Computed values

At the GGA-PBEsol level, the (001) surface plane of monoclinic gadolinium gallium oxide (GdGaO₃) (No. 12) (film 17.3 angstroms in thickness) shows a largest atomic spin magnetic moment of 6.792 μ_B.

According to rVV10, a sheet of CoCrS2Br2 (Pmm2) (2 layers) has a largest atomic spin magnetic moment of 2.575 μ_B.

According to r²SCAN+rVV10, orthorhombic CrAlO₂Cl₂ (No. 25) has a largest atomic spin magnetic moment of 2.895 μ_B.

According to PW91, rhombohedral gadolinium aluminum oxide (GdAlO₃) (No. 167) has a largest atomic spin magnetic moment of 6.921 μ_B. Experiment gives GdAlO3 (Pnma) an ordered moment of 6.1 μB (for Gd, below 0.83 of the Néel temperature, neutron diffraction).

According to WC, Ba2MgReO6 (Fm-3m) has a largest atomic spin magnetic moment of 0.217 μ_B.

According to LDA, a sheet of scacchite (MnCl2) (R-3m) (2 layers) (remark: not the ground state) has a largest atomic spin magnetic moment of 4.301 μ_B.

According to revPBE, the (111) surface plane of cubic iron germanide (Fe₃Ge) (No. 221) (film 6.2 angstroms in thickness) has a largest atomic spin magnetic moment of 2.325 μ_B.

At the LDA level, a nanosheet of orthorhombic CrSBr (No. 59) (1 ML) shows a largest atomic spin magnetic moment of 3.015 μ_B.

At the LDA level, a nanosheet of trigonal VSeTe (No. 164) (thickness of 3 layers) shows a largest atomic spin magnetic moment of 1.076 μ_B.

At the LDA level, a neutral chlorine monovacancy (VCl) in cubic CsKTeCl₆ (No. 216) (periodic cell with 36 atoms) shows a largest atomic spin magnetic moment of 0.619 μ_B.

At the GGA-PBEsol level, the (111) surface plane of cubic cerium boride (CeB₆) (No. 221) (film 4.7 angstroms in thickness) shows a largest atomic spin magnetic moment of 0.488 μ_B.

According to r²SCAN, a neutral aluminum monovacancy (VAl) (site 1 of 3) in rhombohedral indium aluminum nitride (InAl₅N₆) (No. 146) (periodic cell with 24 atoms) (remark: doubtful) has a largest atomic spin magnetic moment of 0.525 μ_B.

According to GGA-PBEsol, spinel Cr₂MnO₄ (remark: not the ground state) has a largest atomic spin magnetic moment of 4.252 μ_B.

According to r²SCAN, a chlorine dopant on a sulfur site (ClS) in trigonal WMoSTe₃ (No. 156) ((0001) biaxial strain ε∥ = +2.4% (ordered-cell indexing), 1 of 4 sublattice sites) has a largest atomic spin magnetic moment of 0.549 μ_B.

According to GGA-PBEsol, the (100) surface plane of tetragonal europium manganese cobalt arsenide (EuMnCoAs₂) (No. 119) (film 5.9 angstroms in thickness) has a largest atomic spin magnetic moment of 6.799 μ_B.

According to LDA, a niobium dopant on a zirconium site (NbZr) in tetragonal zirconium oxide (ZrO₂) (No. 137) (1 of 8 replaced) (remark: doubtful) has a largest atomic spin magnetic moment of 0.411 μ_B.

At the HSEsol level, monoclinic MnFeP₂S₆ (No. 5) shows a largest atomic spin magnetic moment of 4.408 μ_B.

At the GGA-PBE level, a titanium dopant on a scandium site (TiSc) in thortveitite (Sc₂Si₂O₇) (No. 12) (1 of 6 replaced) shows a largest atomic spin magnetic moment of 0.845 μ_B.

At the AM05 level, the (110) surface plane of cubic vanadium nickel silicide (VNiSi) (No. 216) (film 3.8 angstroms in thickness) shows a largest atomic spin magnetic moment of 1.042 μ_B.

According to revTPSS, H4MnO2Br2 (C2/m) (remark: not the ground state) has a largest atomic spin magnetic moment of 4.450 μ_B.

At the HSE level, a nanosheet of rhombohedral NiClI (No. 160) (thickness of 3 layers) (remark: doubtful: the run may have ended in a false, metastable or unconverged electronic or spin state) shows a largest atomic spin magnetic moment of 1.557 μ_B.

According to r²SCAN, TiBiRu2O6 (R3) has a largest atomic spin magnetic moment of 0.566 μ_B.

At the GGA-PBE level, α-MnSO₄ shows a largest atomic spin magnetic moment of 4.544 μ_B. Measurements on it find an ordered moment of 4.8 μB (orthorhombic, for Mn, 4.2 K).

According to GGA-PBEsol, Zn2Mn3O8 (P63mc) has a largest atomic spin magnetic moment of 2.399 μ_B.

At the GGA-PBE level, tetragonal intermetallic PtCoCu₆ (No. 123) shows a largest atomic spin magnetic moment of 1.535 μ_B.

At the GGA-PBE level, a neutral phosphorus monovacancy (VP) (site 5 of 7) in monoclinic indium aluminum phosphide (InAl₆P₇) (No. 8) (periodic cell with 42 atoms) shows a largest atomic spin magnetic moment of 0.279 μ_B.

At the LAK level, a sulfur dopant on a phosphorus site (SP) (next to 1 Al and 3 B) in monoclinic Al₃B₂P₅ (No. 8) (1 of 15 replaced) shows a largest atomic spin magnetic moment of 0.296 μ_B.

According to WC, an indium dopant on a tungsten site (InW) in a sheet of WSeTe (1 of 12 replaced) has a largest atomic spin magnetic moment of 0.160 μ_B.

At the r²SCAN level, Ga substituting for Si in Sn3Si3N8 (P-6) (1 in 6) shows a largest atomic spin magnetic moment of 0.173 μ_B.

At the r²SCAN+rVV10 level, a neutral vacancy (VC) in orthorhombic C (No. 69) (periodic cell with 24 atoms) shows a largest atomic spin magnetic moment of 0.535 μ_B.

According to LDA, a nanosheet of orthorhombic cerium lanthanum telluride (CeLaTe₆) (No. 38) (thickness of 2 layers) has a largest atomic spin magnetic moment of 0.523 μ_B.

At the PBE+U level, the (001) rutile VO₂ surface (film 7.1 angstroms in thickness) shows a largest atomic spin magnetic moment of 1.232 μ_B.